DFT results

We ran HSE on cubic GaAuLi2 [F-43m, cubic] (r2SCAN-optimized geometry) and found that its Sharvin conductance per unit area through the (001) plane is 0.855 ×10¹⁵ S/m², its Sharvin conductance per unit area through the (110) plane is 0.831 ×10¹⁵ S/m² and its Sharvin conductance per unit area through the (111) plane is 0.848 ×10¹⁵ S/m².
We ran HSE on orthorhombic PbPdCa [Pnma, orthorhombic] (after r2SCAN structural relaxation, unit cell with b < a < c) and found that its Sharvin conductance per unit area through the (111) plane is 0.368 ×10¹⁵ S/m².
When orthorhombic AgPd2Ca2 [Immm, orthorhombic] (relaxed using the r2SCAN functional, a the shortest axis and c the longest) is calculated with GGA-PBEsol, the Sharvin conductance per unit area through the (111) plane is 0.465 ×10¹⁵ S/m².
When ThCr2Si2-type Ir2YSi2 (r2SCAN-optimized geometry) is calculated with GGA-PBEsol, the Sharvin conductance per unit area through the (001) plane is 0.560 ×10¹⁵ S/m², the Sharvin conductance per unit area through the (100) plane is 0.399 ×10¹⁵ S/m², the Sharvin conductance per unit area through the (110) plane is 0.382 ×10¹⁵ S/m², the Sharvin conductance per unit area through the (101) plane is 0.428 ×10¹⁵ S/m² and the Sharvin conductance per unit area through the (111) plane is 0.409 ×10¹⁵ S/m².
When orthorhombic ReAl6 [Cmcm, orthorhombic] is calculated with LAK (remark: not checked against measurements), the Sharvin conductance per unit area through the (001) plane is 0.318 ×10¹⁵ S/m², the Sharvin conductance per unit area through the (100) plane is 0.189 ×10¹⁵ S/m², the Sharvin conductance per unit area through the (010) plane is 0.281 ×10¹⁵ S/m², the Sharvin conductance per unit area through the (110) plane is 0.237 ×10¹⁵ S/m², the Sharvin conductance per unit area through the (101) plane is 0.243 ×10¹⁵ S/m² and the Sharvin conductance per unit area through the (011) plane is 0.283 ×10¹⁵ S/m².
When orthorhombic CoYGe2 [Cmcm, orthorhombic] (r2SCAN-relaxed structure, c < a < b) is calculated with HSE, the Sharvin conductance per unit area through the (111) plane is 0.638 ×10¹⁵ S/m².
We ran HSE on C15b Cu5Zr (r2SCAN-optimized geometry) and found that its Sharvin conductance per unit area through the (001) plane is 0.657 ×10¹⁵ S/m², its Sharvin conductance per unit area through the (110) plane is 0.694 ×10¹⁵ S/m² and its Sharvin conductance per unit area through the (111) plane is 0.685 ×10¹⁵ S/m².
When orthorhombic RuSb [Pnma, orthorhombic] is calculated with LAK (remark: not checked against measurements), the Sharvin conductance per unit area through the (111) plane is 0.654 ×10¹⁵ S/m² and the orientation-averaged ballistic conductance per unit area is 0.600 ×10¹⁵ S/m².
When Pd5HgP [P4/mmm] (r2SCAN structure) is calculated with r2SCAN + spin-orbit coupling, the Sharvin conductance per unit area through the (001) plane is 0.559 ×10¹⁵ S/m², the Sharvin conductance per unit area through the (100) plane is 0.496 ×10¹⁵ S/m², the Sharvin conductance per unit area through the (110) plane is 0.537 ×10¹⁵ S/m², the Sharvin conductance per unit area through the (101) plane is 0.530 ×10¹⁵ S/m² and the Sharvin conductance per unit area through the (111) plane is 0.537 ×10¹⁵ S/m².
When hexagonal Ni2Si (r2SCAN-optimized geometry) is calculated with r²SCAN (remark: the lattice has imaginary phonons at 295 K in one or more functionals), the Sharvin conductance per unit area through the (0001) plane is 0.855 ×10¹⁵ S/m², the Sharvin conductance per unit area through the (10-10) plane is 0.977 ×10¹⁵ S/m², the Sharvin conductance per unit area through the (11-20) plane is 0.961 ×10¹⁵ S/m² and the Sharvin conductance per unit area through the (10-11) plane is 0.931 ×10¹⁵ S/m².
We ran TASK on 9R Li (remark: not checked against measurements) and found that its Sharvin conductance per unit area through the (0001) plane is 0.787 ×10¹⁵ S/m², its Sharvin conductance per unit area through the (10-10) plane is 0.759 ×10¹⁵ S/m², its Sharvin conductance per unit area through the (11-20) plane is 0.781 ×10¹⁵ S/m², its Sharvin conductance per unit area through the (10-11) plane is 0.759 ×10¹⁵ S/m² and its orientation-averaged ballistic conductance per unit area is 0.764 ×10¹⁵ S/m².
When orthorhombic NbPS [Immm, orthorhombic] (relaxed using the r2SCAN functional, a the shortest axis and c the longest) is calculated with LAK, the Sharvin conductance per unit area through the (111) plane is 0.370 ×10¹⁵ S/m².
When Nb5Ga3 [I4/mcm] (r2SCAN structure) is calculated with HSE, the Sharvin conductance per unit area through the (001) plane is 0.428 ×10¹⁵ S/m², the Sharvin conductance per unit area through the (100) plane is 0.243 ×10¹⁵ S/m², the Sharvin conductance per unit area through the (110) plane is 0.246 ×10¹⁵ S/m², the Sharvin conductance per unit area through the (101) plane is 0.414 ×10¹⁵ S/m² and the Sharvin conductance per unit area through the (111) plane is 0.400 ×10¹⁵ S/m².
When L12 Ir3Ta (r2SCAN-optimized geometry) is calculated with HSE, the Sharvin conductance per unit area through the (001) plane is 0.502 ×10¹⁵ S/m², the Sharvin conductance per unit area through the (110) plane is 0.482 ×10¹⁵ S/m² and the Sharvin conductance per unit area through the (111) plane is 0.490 ×10¹⁵ S/m².
When LuIr3B2 [P6/mmm] (r2SCAN structure) is calculated with GGA-PBEsol, the Sharvin conductance per unit area through the (0001) plane is 0.692 ×10¹⁵ S/m², the Sharvin conductance per unit area through the (10-10) plane is 0.337 ×10¹⁵ S/m², the Sharvin conductance per unit area through the (11-20) plane is 0.339 ×10¹⁵ S/m² and the Sharvin conductance per unit area through the (10-11) plane is 0.627 ×10¹⁵ S/m².
When orthorhombic NbPSe [Immm, orthorhombic] (relaxed using the r2SCAN functional, a the shortest axis and c the longest) is calculated with HSE, the Sharvin conductance per unit area through the (001) plane is 0.157 ×10¹⁵ S/m², the Sharvin conductance per unit area through the (100) plane is 0.269 ×10¹⁵ S/m², the Sharvin conductance per unit area through the (010) plane is 0.284 ×10¹⁵ S/m², the Sharvin conductance per unit area through the (110) plane is 0.286 ×10¹⁵ S/m², the Sharvin conductance per unit area through the (101) plane is 0.262 ×10¹⁵ S/m² and the Sharvin conductance per unit area through the (011) plane is 0.272 ×10¹⁵ S/m².
We ran r2SCAN + spin-orbit coupling on rhombohedral Mo6SbS8 [R-3, rhombohedral] (r2SCAN-optimized geometry) and found that its Sharvin conductance per unit area through the (0001) plane is 0.230 ×10¹⁵ S/m², its Sharvin conductance per unit area through the (10-10) plane is 0.126 ×10¹⁵ S/m², its Sharvin conductance per unit area through the (11-20) plane is 0.124 ×10¹⁵ S/m² and its Sharvin conductance per unit area through the (10-11) plane is 0.169 ×10¹⁵ S/m².
We ran HSE on NbRhP [Pnma] (r2SCAN structure, axes b < a < c) and found that its Sharvin conductance per unit area through the (001) plane is 0.389 ×10¹⁵ S/m², its Sharvin conductance per unit area through the (100) plane is 0.414 ×10¹⁵ S/m², its Sharvin conductance per unit area through the (010) plane is 0.490 ×10¹⁵ S/m², its Sharvin conductance per unit area through the (110) plane is 0.465 ×10¹⁵ S/m², its Sharvin conductance per unit area through the (101) plane is 0.404 ×10¹⁵ S/m² and its Sharvin conductance per unit area through the (011) plane is 0.470 ×10¹⁵ S/m².
When shandite-type Sn2Ni3S2 [R-3m, rhombohedral] (r2SCAN-optimized geometry) is calculated with LAK, the Sharvin conductance per unit area through the (0001) plane is 0.315 ×10¹⁵ S/m², the Sharvin conductance per unit area through the (10-10) plane is 0.452 ×10¹⁵ S/m², the Sharvin conductance per unit area through the (11-20) plane is 0.449 ×10¹⁵ S/m² and the Sharvin conductance per unit area through the (10-11) plane is 0.436 ×10¹⁵ S/m².
We ran LAK on hexagonal Sn5Rh6B2 [P-62m, hexagonal] (r2SCAN-optimized geometry) and found that its Sharvin conductance per unit area through the (0001) plane is 0.355 ×10¹⁵ S/m², its Sharvin conductance per unit area through the (10-10) plane is 0.292 ×10¹⁵ S/m², its Sharvin conductance per unit area through the (11-20) plane is 0.299 ×10¹⁵ S/m² and its Sharvin conductance per unit area through the (10-11) plane is 0.320 ×10¹⁵ S/m².
We ran r²SCAN on orthorhombic RhSi [Pnma, orthorhombic] (remark: not checked against measurements) and found that its Sharvin conductance per unit area through the (111) plane is 0.325 ×10¹⁵ S/m² and its orientation-averaged ballistic conductance per unit area is 0.263 ×10¹⁵ S/m².
When orthorhombic NiTaB2 [Pnma, orthorhombic] (after r2SCAN structural relaxation, unit cell with b < a < c) is calculated with r2SCAN + spin-orbit coupling, the Sharvin conductance per unit area through the (001) plane is 0.186 ×10¹⁵ S/m², the Sharvin conductance per unit area through the (100) plane is 0.428 ×10¹⁵ S/m², the Sharvin conductance per unit area through the (010) plane is 0.335 ×10¹⁵ S/m², the Sharvin conductance per unit area through the (110) plane is 0.337 ×10¹⁵ S/m², the Sharvin conductance per unit area through the (101) plane is 0.366 ×10¹⁵ S/m² and the Sharvin conductance per unit area through the (011) plane is 0.321 ×10¹⁵ S/m².
When tetragonal PdHf2 [I4/mmm, tetragonal] (r2SCAN-optimized geometry) is calculated with LAK, the Sharvin conductance per unit area through the (001) plane is 0.569 ×10¹⁵ S/m², the Sharvin conductance per unit area through the (100) plane is 0.632 ×10¹⁵ S/m², the Sharvin conductance per unit area through the (110) plane is 0.618 ×10¹⁵ S/m², the Sharvin conductance per unit area through the (101) plane is 0.628 ×10¹⁵ S/m² and the Sharvin conductance per unit area through the (111) plane is 0.620 ×10¹⁵ S/m².
We ran GGA-PBEsol on orthorhombic Ca2LiGe3 [Pnnm, orthorhombic] (r2SCAN-relaxed structure, c < a < b) and found that its Sharvin conductance per unit area through the (001) plane is 0.309 ×10¹⁵ S/m², its Sharvin conductance per unit area through the (100) plane is 0.123 ×10¹⁵ S/m², its Sharvin conductance per unit area through the (010) plane is 0.0455 ×10¹⁵ S/m², its Sharvin conductance per unit area through the (110) plane is 0.0943 ×10¹⁵ S/m², its Sharvin conductance per unit area through the (101) plane is 0.290 ×10¹⁵ S/m² and its Sharvin conductance per unit area through the (011) plane is 0.289 ×10¹⁵ S/m².
We ran GGA-PBEsol on hexagonal HfLa3Sb5 [P63/mcm, hexagonal] (r2SCAN-optimized geometry) (remark: without dispersion, so weakly bound layers or chains may lie too far apart) and found that its Sharvin conductance per unit area through the (0001) plane is 0.281 ×10¹⁵ S/m², its Sharvin conductance per unit area through the (10-10) plane is 0.113 ×10¹⁵ S/m², its Sharvin conductance per unit area through the (11-20) plane is 0.115 ×10¹⁵ S/m² and its Sharvin conductance per unit area through the (10-11) plane is 0.248 ×10¹⁵ S/m².
When tetragonal Ni2LuGe2 [I4/mmm, tetragonal] is calculated with LAK (remark: not checked against measurements), the Sharvin conductance per unit area through the (001) plane is 0.774 ×10¹⁵ S/m², the Sharvin conductance per unit area through the (100) plane is 0.645 ×10¹⁵ S/m², the Sharvin conductance per unit area through the (110) plane is 0.623 ×10¹⁵ S/m², the Sharvin conductance per unit area through the (101) plane is 0.687 ×10¹⁵ S/m², the Sharvin conductance per unit area through the (111) plane is 0.646 ×10¹⁵ S/m² and the orientation-averaged ballistic conductance per unit area is 0.702 ×10¹⁵ S/m².
When orthorhombic Sn2Rh [Cmce, orthorhombic] (r2SCAN-optimized geometry with lattice parameters b < c < a) is calculated with r²SCAN, the Sharvin conductance per unit area through the (111) plane is 0.374 ×10¹⁵ S/m².
We ran GGA-PBEsol on orthorhombic IrZrSi [Pnma, orthorhombic] (after r2SCAN structural relaxation, unit cell with b < a < c) and found that its Sharvin conductance per unit area through the (001) plane is 0.445 ×10¹⁵ S/m², its Sharvin conductance per unit area through the (100) plane is 0.344 ×10¹⁵ S/m², its Sharvin conductance per unit area through the (010) plane is 0.427 ×10¹⁵ S/m², its Sharvin conductance per unit area through the (110) plane is 0.393 ×10¹⁵ S/m², its Sharvin conductance per unit area through the (101) plane is 0.415 ×10¹⁵ S/m² and its Sharvin conductance per unit area through the (011) plane is 0.444 ×10¹⁵ S/m².
We ran GGA-PBEsol on Al2Ti5C3 MAX phase (r2SCAN-optimized geometry) and found that its Sharvin conductance per unit area through the (0001) plane is 0.146 ×10¹⁵ S/m², its Sharvin conductance per unit area through the (10-10) plane is 0.486 ×10¹⁵ S/m², its Sharvin conductance per unit area through the (11-20) plane is 0.465 ×10¹⁵ S/m² and its Sharvin conductance per unit area through the (10-11) plane is 0.485 ×10¹⁵ S/m².
When cubic TlMgLi2 [Fm-3m, cubic] (r2SCAN-optimized geometry) is calculated with HSE, the Sharvin conductance per unit area through the (001) plane is 0.632 ×10¹⁵ S/m², the Sharvin conductance per unit area through the (110) plane is 0.656 ×10¹⁵ S/m² and the Sharvin conductance per unit area through the (111) plane is 0.672 ×10¹⁵ S/m².
When nisbite (NiSb2) (r2SCAN-relaxed structure, c < a < b) is calculated with GGA-PBEsol, the Sharvin conductance per unit area through the (001) plane is 0.577 ×10¹⁵ S/m², the Sharvin conductance per unit area through the (100) plane is 0.550 ×10¹⁵ S/m², the Sharvin conductance per unit area through the (010) plane is 0.485 ×10¹⁵ S/m², the Sharvin conductance per unit area through the (110) plane is 0.532 ×10¹⁵ S/m², the Sharvin conductance per unit area through the (101) plane is 0.588 ×10¹⁵ S/m² and the Sharvin conductance per unit area through the (011) plane is 0.556 ×10¹⁵ S/m².
We ran HSE on orthorhombic Cu4Na3S4 [Pbam, orthorhombic] (r2SCAN-relaxed structure, c < a < b) and found that its Sharvin conductance per unit area through the (001) plane is 0.306 ×10¹⁵ S/m², its Sharvin conductance per unit area through the (100) plane is 0.0170 ×10¹⁵ S/m², its Sharvin conductance per unit area through the (010) plane is 0.0116 ×10¹⁵ S/m², its Sharvin conductance per unit area through the (110) plane is 0.0162 ×10¹⁵ S/m², its Sharvin conductance per unit area through the (101) plane is 0.273 ×10¹⁵ S/m² and its Sharvin conductance per unit area through the (011) plane is 0.297 ×10¹⁵ S/m².